Simulation summary

1. MoVZr2 [R-3m]: MACE-MPA-0 (machine-learned potential) bulk modulus K 126 GPa
2. AuKCsP [Ama2]: PBEsol bulk modulus K 21 GPa
3. CdPb3STe3 [R3m]: PET-MAD-S 1.6 (machine-learned potential) bulk modulus K 45 GPa
4. PtRh2W3 [P4/mmm]: PBEsol bulk modulus K 325 GPa
5. Mg2GeS4 [Fd-3m]: SevenNet-0+D3(BJ) (machine-learned potential) bulk modulus K 78 GPa
6. ZnLiPd6Pt4 [I4/mmm]: PBEsol bulk modulus K 196 GPa
7. Hf3C2F [P-3m1]: PBEsol bulk modulus K 154 GPa
8. Cs2NaAuO [P4/mmm]: SevenNet-l3i5+D3(BJ) (machine-learned potential) bulk modulus K 19 GPa
9. AlMgSr2 [P4mm]: HSE06 bulk modulus K 22 GPa
10. HfWNb2C4 [Pmmm]: PBEsol bulk modulus K 319 GPa
11. SnCuAgZr [F-43m]: PBEsol bulk modulus K 119 GPa
12. Bi3InS6 [R3m]: HSE06+D3(BJ) bulk modulus K 44 GPa